Simulation summary

Task: estimate the PBEsol result for the (10-10) La3NiSn surface [P6_3/mmc] (6.4-Å-thick slab).
Answer: E_vac − E_F 3.14 eV

Q: What does GAM give for the (0001) surface of La2Pd6B [P-3m1] (21.2 Å film)?
A: The E_vac − E_F is 3.71 eV.